First-principles data

Ni1 Pd6 in C2/m | r2SCAN meta-GGA | average volume per atom: 14.5 Å^3/atom